DFT results

r²SCAN+rVV10 gives the reaction Si-O + HBr → Si-Br + H-O of one molecule with one Si-O bond in SiO2 with an amorphous structure (at one 1.64 Å bond picked for a low transition state, with the attacked Si bonded to 4 O, and the leaving O to 2 Si at an angle of 128° to the bond, at the transition state) (remark: a learned potential made the glass) a Bader charge of the attacked Si of 3.16 e, a Bader charge of the leaving O of -1.55 e, a Bader charge of the molecule's Br of -0.63 e and a Bader charge of the transferred H of 0.64 e.
LAK on r²SCAN geometries gives an In atom (bonded to 5 O; 3.22 Å from the defect) at interstitial H (charge +1; as a hydroxyl; nearest metals Zn at 2.6 Å, In at 2.7 Å, Zn at 2.8 Å, In at 2.9 Å and In at 3.2 Å) in amorphous indium zinc oxide with an atomic In:Zn ratio of 5:1 (remark: such values missed their lab check, which had only other elements; a learned potential made the glass) a quadrupole coupling C_Q of ¹¹⁵In of 354 MHz.
HSE06 on r²SCAN+rVV10 geometries gives a free-standing Hf0.5Zr0.5O2 slab (parent phase: polar orthorhombic Pca21, orientation: (110), cation layers: 5) (polar axis c, Hf and Zr in alternate planes, bare) (remark: not checked against measurements; the k-mesh can miss a band edge) an ionisation energy (face with the higher vacuum level) of 6.48 eV, an ionisation energy (face with the lower vacuum level) of 6.20 eV, an electron affinity (face with the higher vacuum level) of 1.72 eV, an electron affinity (face with the lower vacuum level) of 1.43 eV and a theoretical band gap (counting any surface states) of 4.77 eV.
RPBE on r²SCAN+rVV10 geometries gives a shorted capacitor of wurtzite AlN (0001) between Cr(110) electrodes (8 cation planes thick, bcc Cr strained to fit the film, abrupt single-domain model) (remark: not checked against measurements) an out-of-plane electric field in the film (negative if it opposes the polarization) of 4.4 MV/cm.
r²SCAN gives an O atom (bonded to 3 In and 1 Zn; 2.70 Å from the defect) at interstitial H (charge -1; as H on metal; nearest metals Zn at 1.8 Å, In at 1.8 Å, Ga at 2.3 Å, Zn at 2.6 Å and In at 3.5 Å) in amorphous 3:1:2 indium-gallium-zinc oxide (remark: not checked against measurements; a learned potential made the glass; usually not the lowest form at this charge; without the cell's charged background, about 0.2 eV higher per unit of positive charge; with the core hole its sign may differ) an initial-state O 1s binding-energy shift (relative to its element's mean in the defect-free film) of 0.37 eV and an initial-state O 1s binding-energy shift (relative to the same atom without the defect) of -0.27 eV.
r²SCAN+rVV10 predicts that initially bare AlN(10-10), after adsorbing 2.2 HCl per nm² (0.93 nm² cell) has a highest occupied level of the slab's upper half (relative to vacuum) of -6.80 eV and a lowest unoccupied level of the slab's upper half (relative to vacuum) of -3.07 eV.
r²SCAN predicts that a chlorine atom occupying a nickel lattice site in Ni5Al3 (Cmmm) (the 2a Ni site, with the a axis shorter than b) (remark: not checked against measurements) has a formation energy relative to that of Cl's most stable site (extreme Ni-rich limit, where a native defect costs no energy) of 0.81 eV, a formation energy relative to that of Cl's most stable site (extreme Al-rich limit, where a native defect costs no energy) of 0.15 eV and a formation energy relative to that of Cl's most stable site (chemical potentials midway between their two extremes) of 0.36 eV.
r²SCAN with spin–orbit coupling + Boltzmann transport with a constant relaxation time predicts that Zr2PdH2 (I4/mmm) (r2SCAN structure) (remark: the same calculation in r2SCAN missed its lab check on Hall coefficients for a constant mean free path) has an ordinary weak-field Hall coefficient at 295 K (negative if electron-like) (field along a) of -0.906 ×10⁻¹⁰ m³/C, an ordinary weak-field Hall coefficient at 295 K (negative if electron-like) (field along c) of 0.451 ×10⁻¹⁰ m³/C and an ordinary weak-field Hall coefficient at 295 K (negative if electron-like) (averaged over directions) of -0.454 ×10⁻¹⁰ m³/C.
HISS predicts that interstitial C near the interface of SiO2 on the polar faces of 4H-SiC (6.1 Å into the 4H-SiC from interface 2, the C face, (000-1), of 4H-SiC against SiO2, bonded to 1 C + 2 Si at charge +2, bonded to 4 Si at charge -2) (remark: one site in one model; the same calculation in HSE06 missed its lab check) has a transition level above valence band of 4H-SiC (+1/0) of 1.70 eV.
HSE06 on r²SCAN geometries gives a Ga atom (bonded to 4 O at 1.85 to 1.87 Å) in glassy Ga2O3 (defect-free, quenched sample 2) (remark: such values missed their lab check; a learned potential made the glass) a quadrupole coupling C_Q of ⁷¹Ga of 10.3 MHz.
r²SCAN gives antipolar orthorhombic (Pbca) Hf0.5Zr0.5O2 doped with 12.5 cat.% Ga, charge-compensated by oxygen vacancies on 3.12% of the O sites (stress-free, one quasi-random Hf14Zr14Ga4O62 cell) (remark: not checked against measurements) an energy relative to the polar Pca21 phase of 23.5 meV per formula unit.
r²SCAN gives a pair made of a hydrogen interstitial and a carbon atom occupying an oxygen lattice site in α-alumina (charge +3, C1 symmetry, atom: the defect's C, with 1 H, 2 O and 2 Al as neighbours) a single-atom (Einstein) wavenumber (stiffest axis, with all other atoms held) of 1096 cm-1, a single-atom (Einstein) wavenumber (middle axis, with all other atoms held) of 800 cm-1 and a single-atom (Einstein) wavenumber (softest axis, with all other atoms held) of 678 cm-1.
one-shot HSE06 on r²SCAN+rVV10 orbitals and geometries gives an unsupported (001) nanosheet comprising 6 cationic layers of m-ZrO2 (P21/c) (at +1.5% biaxial strain, bare) (remark: this method missed its lab check; the k-mesh can miss a band edge) an ionisation energy (from the bulk band edge, mean of both faces) of 8.24 eV.
HSE06 on r²SCAN geometries (VASP) predicts that Zr on Ga's site at the intrinsic stacking fault on (111) in GaP (F-43m) (charge +1) (remark: not checked against measurements; uncertain by about 0.005 eV from the potential step across the fault) has a segregation energy (on the site nearest the fault plane, negative if bound, from the side of the polar fault on which the guest's energy is lower) of -0.138 eV.
RPBE gives Sc solute at the (11-21)[1-100] symmetrical tilt grain boundary in hcp Ru (one solute atom per 0.84 nm²) (remark: only its sign in r2SCAN was checked against measurements) a Rice-Wang change in the work of separation per solute atom (negative if embrittling) (solute at its most stable site on either fracture surface) of -1.45 eV.
HSE06 predicts that C on In's site in zinc-blende InP (F-43m) (charge +1) has an on-site force constant of C (in any direction) of 12.1 eV/Å².